Q: What does rev-vdW-DF2 give for an ordered monolayer of the phosphonic acid C11H26NO3P (R-PO(OH)2 → RPO3H* + ½ H2, R = 11-aminoundecyl) on bare W(110) surface (3.54 molecules per nm², 1 per cell) (remark: this kind of calculation missed its lab check)?
A: The monolayer thickness d between the uppermost atoms of the uncoated substrate and of the molecules, neglecting H is 12.4 Å.

Task: estimate the rev-vdW-DF2 result for an ordered monolayer of the amine C12H27N (R-NH2 → RNH2*, R = dodecyl) on pristine (100) face of TiC (3.57 molecules per nm², 1 per cell) (remark: this kind of calculation missed its lab check).
Answer: monolayer thickness d between the uppermost atoms of the uncoated substrate and of the molecules, neglecting H 11.2 Å